{"compound": "H-transfer step from adsorbed AlH2F to the Mo(110) surface, AlH2F* → AlHF* + H*", "method": "rev-vdW-DF2", "remark": "this method missed its lab check", "forward activation barrier from the adsorbed reactant [eV]": 0.02, "TS energy vs. gas-phase reactant [eV]": -2.98}
{"compound": "reaction Rh(cyclo[CCH2CH2CHCHCH2CH2CH])(Cp)* → Rh(Cp)* + cyclo[CCH2CH2CHCHCH2CH2CH]* on Rh(211)", "method": "r2SCAN+rVV10//rev-vdW-DF2", "remark": "the same calculation in rev-vdW-DF2 missed its lab check; the barrier may be far too high, as the path may not begin at the reactant's lowest pose; only an estimate, as no saddle converged; the slab's lower magnetic state isn't used", "forward activation barrier from the adsorbed reactant [eV]": 1.35}
{"compound": "the reaction RuCp2* → Ru(cyclo[CCHCHCHCH])(Cp)* + H* on Ru(0001) precovered with 10.1 H per nm²", "system": "1.59 nm² cell", "method": "rev-vdW-DF2", "remark": "this method missed its lab check on clean surfaces' barriers; the search may have missed a lower arrangement of the layer", "forward activation barrier from the adsorbed reactant [eV]": 0.10, "ΔE_a,app (covered − clean), with gas-phase reference states [eV]": 0.10}